| compound | space group | case | method | remark | electron effective mass [m₀] |
|---|---|---|---|---|---|
| KO3Cl | Pnma | - | LDA | - | 2.43 |
| Ge2SSe | P21/m | - | PBE | - | 0.25 |
| CdSnO3 | Pnma | +2.25% uniaxial strain along [010] | PBE | - | 0.13 |
| ZnMn3O7 | R-3 | +2% biaxial strain in the (0001) plane, other dimensions held | PBEsol | doubtful | 4.94 |
| sinoite (Si2N2O) | - | -0.8% biaxial strain in the (001) plane | r²SCAN | - | 0.46 |
| Sr2HfTiO6 | P4/mmm | +1.5% uniaxial strain along [100] | PBEsol | - | 0.61 |
| Cd2Zn6S6TeSe | Pm | +2% biaxial strain in the (100) plane | PBEsol | - | 0.12 |
| H2Hg2SiO5 | Imm2 | - | revTPSS | - | 0.34 |
| LuGe2TaO6 | Fm-3m | - | PBE | - | 0.28 |
| HfZrO4 | P-4m2 | - | r²SCAN | - | 0.92 |
| GeSiO4 | Cc | +1.6% biaxial strain in the (001) plane | revPBE | - | 0.78 |
| Rb2TaNbO6 | Pmm2 | at 10 GPa | PBEsol | - | 0.39 |
| MgZrO3 | Pnma | - | PBEsol | - | 1.05 |
| La4N2Se3 | Pnnm | - | PBE | - | 1.08 |
| In2GaAlS5O | Cm | -2.4% uniaxial strain along [010] | optB88-vdW | - | 0.18 |
| Si2CN4 | Aea2 | -1% biaxial strain in the (001) plane | PBE | - | 0.99 |
| TiSiO4 | C2 | +1% biaxial strain in the (010) plane | WC | doubtful | 1.96 |
| AlBNP | P3m1 | -2% biaxial strain in the (0001) plane | r²SCAN | - | 0.41 |
| Na3LiO2 | Pn-3m | - | r²SCAN+rVV10 | - | 0.41 |
| KLaHf2O6 | Amm2 | - | PBEsol | - | 0.62 |
| In3GaO6 | R32 | +1.5% biaxial strain in the (10-10) plane | PBEsol | - | 0.15 |
| Ni3TeO6 | R3 | -3% biaxial strain in the (0001) plane, other dimensions held | r²SCAN | - | 0.43 |
| YTaO4 | P21 | - | WC | - | 1.40 |
| Ga4AlN5 | I-4m2 | +0.75% biaxial strain in the (100) plane | PBE | - | 0.17 |
| Al8PAs7 | Pm | on the lattice of Ga8PAs7 | PBE | - | 0.32 |
| CaFCl | P4/nmm | - | optB88-vdW | - | 0.77 |
| PbFCl | P63/mmc | +1% uniaxial strain along [0001] | PBE | - | 0.60 |
| ZrBr2 | - | sheet | LDA | doubtful | 0.52 |
| MgPbO2 | P4mm | - | PBEsol | - | 0.63 |
| Sc4AlInN6 | C2 | - | LDA | - | 0.40 |
| Sn9Pb3O16 | C222 | - | SCAN | - | 0.29 |
| InGaS2 | Pmn21 | - | PBEsol | - | 0.27 |